Simulation summary

crystal	symmetry	functional	result
RuCoBaAs2	I-4m2	DFT-r2SCAN	imaginary dielectric function ε_2 (interband only) at 0.5 eV 17; imaginary dielectric function ε_2 (interband only) at 0.75 eV 10; imaginary dielectric function ε_2 (interband only) at 1 eV 18; imaginary dielectric function ε_2 (interband only) at 1.25 eV 24; imaginary dielectric function ε_2 (interband only) at 1.5 eV 21; imaginary dielectric function ε_2 (interband only) at 2 eV 14
ZnNiTi(PO4)3	R3c	r2SCAN+U	minimum phosphorus–oxygen bond distance d_min 1.51 Å; minimum titanium–oxygen bond distance d_min 1.87 Å; minimum nickel–oxygen bond distance d_min 1.92 Å; minimum zinc–oxygen bond distance d_min 2.10 Å
SrRa3Te4	Cmmm	r2SCAN+rVV10	formation energy per atom -2.0 eV/atom
Ru2PrSi2	I4/mmm	DFT-r2SCAN	ε_1 at 633 nm 4.8; imaginary relative permittivity (2nk) at 633 nm 17